Calculated properties

compound  symmetry  system  theory  remark  result
Ni3Si  Pm-3m  Zr_Si, Δμ_i ≤ 0 and vacancy E_f ≥ 0 as the only bounds on the rich limits, no limits from other compounds  PBEsol on r2SCAN geometries  not checked against measurements  dissolution energy of Zr from bulk Zr (Ni-rich) -1.14 eV; dissolution energy of Zr from bulk Zr (Si-rich) 0.98 eV
RuSi  Pm-3m  Cd_Ru, Δμ_i ≤ 0 and vacancy E_f ≥ 0 as the only bounds on the rich limits, no limits from other compounds  r2SCAN  not checked against measurements; may not be converged with the cell's size  dissolution energy of Cd from bulk Cd (Ru-rich) 4.10 eV; dissolution energy of Cd from bulk Cd (Si-rich) 3.83 eV
additional palladium atom in the amorphous InGaZnO4 matrix  -  in charge state +2, E_F = (E_VBM + E_CBM)/2, averaged over the most favourable site per cell  r2SCAN  not checked against measurements; a learned potential made the glass  insertion energy relative to bulk Pd -0.03 eV; E_sol (ref. free Pd atom) -4.13 eV
Ti5Si3  P63/mcm  Zr_Ti, lowest-energy inequivalent site  r2SCAN  not checked against measurements  defect formation energy of dissolved Zr, chemical potentials fixed by bulk Zr and bulk Ti -0.10 eV
a-SiOₓ (x = 1.5, Si44O66 model)  -  one triplet O2 molecule, most stable site in a single supercell, center 3.03 Å from the nearest unperturbed host atom, shortest guest–host distance d(O–O) = 3.10 Å  rev-vdW-DF2 on r2SCAN+rVV10 geometries  not checked against measurements; the glass is a bond-switching model; the search can miss sites where the gas takes an electron or reacts  energy of solution from the gas phase (negative if energetically favourable) -0.24 eV
interstitial Rh atom in a-SiOₓ (x = 1.5)  -  in charge state +1, E_F = (E_VBM + E_CBM)/2, averaged over the most favourable site per cell  DD-PBE0 on r2SCAN geometries  not checked against measurements; the glass is a bond-switching model; the glass settled further in some cells  E_sol (ref. free Rh atom) -2.49 eV
WSi2  I4/mmm  sulfur trapped by the tungsten vacancy, relative to the defect-free crystal, S adjacent to 5 Si, H2S as S source and H2 as by-product, pure W as reservoir for the removed W  PBEsol on rescaled r2SCAN geometries  not checked against measurements; vacancy energies converge slowly with the cell's size in this crystal  dissolution energy neglecting zero-point vibrations 4.93 eV; solution energy including r2SCAN zero-point energy 4.85 eV
NbC  Fm-3m  Si on C's site, rich limits set by the pure elements or spontaneous vacancies, ignoring other compounds  r2SCAN  not checked against measurements  dissolution energy of Si from bulk Si (Nb-rich) 3.31 eV; dissolution energy of Si from bulk Si (C-rich) 3.37 eV
Ta4N3  I4/mmm  Ni_Ta, rocksalt superstructure with ordered vacancies, minimum over the inequivalent sites  r2SCAN  not checked against measurements; the ideal crystal is unstable in this method  defect formation energy of dissolved Ni, chemical potentials fixed by bulk Ni and bulk Ta 1.38 eV
TaN  P-6m2  Ga_Ta  PBEsol on r2SCAN geometries  not checked against measurements  defect formation energy of dissolved Ga, chemical potentials fixed by bulk Ga and bulk Ta 3.99 eV
Nb4N3  I4/mmm  Zn_i  PBEsol on r2SCAN geometries  not checked against measurements  heat of solution of Zn from bulk zinc 3.45 eV
Ta2N  P-31m  interstitial Rh  RPBE on r2SCAN geometries  not checked against measurements; a lower, disordered structure isn't counted  heat of solution of Rh from bulk rhodium 5.41 eV
ZrB2  P6/mmm  Pt_i  PBEsol on r2SCAN geometries  not checked against measurements; may not be converged with the cell's size; it pushes an atom of B off its site  heat of solution of Pt from bulk platinum 7.43 eV
HfN  Fm-3m  argon trapped by the hafnium vacancy, Ar surrounded by 6 N and 12 Hf, including the cost of creating the vacancy, relative to gas-phase Ar and pure elemental Hf  r2SCAN+rVV10 on rescaled r2SCAN geometries  not checked against measurements  dissolution energy neglecting zero-point vibrations 7.11 eV; solution energy including r2SCAN zero-point energy 7.17 eV
Ta5N6  P63/mcm  Be_N  RPBE on r2SCAN geometries  not checked against measurements  defect formation energy of dissolved Be, chemical potentials set by bulk Be and N2 2.67 eV
tetragonal titanium trialuminide  I4/mmm  Bi-for-Al substitution, the lowest of the inequivalent sites, rich limits set by the pure elements or spontaneous vacancies, ignoring other compounds  optB86b-vdW on r2SCAN geometries  not checked against measurements  dissolution energy of Bi from bulk Bi (Ti-rich) 0.69 eV; dissolution energy of Bi from bulk Bi (Al-rich) 1.22 eV
interstitial Ni atom in a-SiC:H with 42% H  -  in charge state -1, E_F = (E_VBM + E_CBM)/2, averaged over the most favourable site per cell  HSE06 on r2SCAN geometries  not checked against measurements; the glass is a bond-switching model  E_sol (ref. free Ni atom) -1.79 eV
titanium diboride (TiB₂)  P6/mmm  K replacing Ti  PBEsol on r2SCAN geometries  not checked against measurements; may not be converged with the cell's size  defect formation energy of dissolved K, chemical potentials fixed by bulk K and bulk Ti 9.53 eV
RuAl  Pm-3m  In_Al, Δμ_i ≤ 0 and vacancy E_f ≥ 0 as the only bounds on the rich limits, no limits from other compounds  PBEsol on r2SCAN geometries  not checked against measurements  dissolution energy of In from bulk In (Ru-rich) 0.71 eV; dissolution energy of In from bulk In (Al-rich) 1.97 eV
Mo3Si  Pm-3n  Ir_Mo  RPBE on r2SCAN geometries  not checked against measurements  defect formation energy of dissolved Ir, chemical potentials fixed by bulk Ir and bulk Mo 0.81 eV
IrO2  P42/mnm  N_i, lowest-energy site, kick-out configuration with N on the O site, N coordinated by 1 O, host O displaced from lattice sites, N from NH3 releasing H2  RPBE on rescaled r2SCAN geometries  not checked against measurements  dissolution energy neglecting zero-point vibrations 5.00 eV; solution energy including r2SCAN zero-point energy 4.63 eV
an extra In atom in amorphous HfO2  -  charge +3, Fermi level at mid-gap, mean over cells' lowest sites  r2SCAN  not checked against measurements; a learned potential made the glass; the glass settled further in some cells  insertion energy relative to bulk In 0.54 eV; E_sol (ref. free In atom) -1.85 eV
Ni2Si  Pnma  Ca_Si  optB86b-vdW on r2SCAN geometries  not checked against measurements  defect formation energy of dissolved Ca, chemical potentials fixed by bulk Ca and bulk Si 2.38 eV
Ta2C  P-3m1  N trapped at a vacancy of Ta, N next to 5 Ta and 1 C, host C displaced off the lattice sites, including the vacancy's formation, N taken from N2 gas, removed Ta referred to the pure element  r2SCAN  not checked against measurements  dissolution energy neglecting zero-point vibrations 2.97 eV; solution energy E_sol including zero-point energy 3.00 eV